Calculated properties

[transition-state theory on CCSD(T)//PBE0-D3(BJ)] the gas-phase reaction ZrCl3(NEtMe) → ZrCl3(NHMe) + C2H4 (remark: not checked against measurements): log10 of the high-pressure rate constant in s⁻¹ (200 °C) = -20.8, log10 of the high-pressure rate constant in s⁻¹ (300 °C) = -14.8, log10 of the high-pressure rate constant in s⁻¹ (400 °C) = -10.5
[rev-vdW-DF2//r²SCAN+rVV10] PH3/wz-ZnO(10-10), hydroxylated (terminal OH: 3.0 nm⁻², bridging OH: 3.0 nm⁻², H2O: 3.0 nm⁻²), molecular adsorbate, areal density 0.75 nm⁻² (remark: not checked against measurements): adsorption energy (negative if bound) = -0.27 eV